Simulation summary

[r²SCAN] LiAlO2 (space group P63mc): calculated E_g = 7.39 eV
[DD-r²SCANH with spin-orbit coupling] As2CaZn2 (space group P-3m1, No. 164): calculated E_g = 1.28 eV
[r²SCAN+rVV10] As2Sb2ThU (space group I4/mmm, No. 139): calculated E_g = 0.00 eV
[HSE06 with spin-orbit coupling] LiNSr (space group P4_2/mmc, No. 131): calculated E_g = 1.14 eV
[r²SCANh] Cd3S4Zn (space group P-43m, No. 215): calculated E_g = 2.35 eV
[evGW0] K4S2Se (space group R-3m, No. 166): calculated E_g = 3.82 eV
[HSE] CsClO4 (space group P4/nbm): calculated E_g = 7.36 eV
[DD-r²SCANH with spin-orbit coupling] O7P2Th (space group R-3, No. 148): calculated E_g = 9.80 eV
[HSE] BaH3NaPd (space group P6_3/mmc, No. 194): calculated E_g = 2.34 eV
[HSE] K3Sn3SrTl (space group Cc, No. 9): calculated E_g = 0.61 eV
[DD-RSH-CAM with spin-orbit coupling] BrF6K (space group F-43m, No. 216): calculated E_g = 8.40 eV
[r²SCAN+rVV10] NbSb5U3 (space group P6_3/mcm, No. 193): calculated E_g = 0.00 eV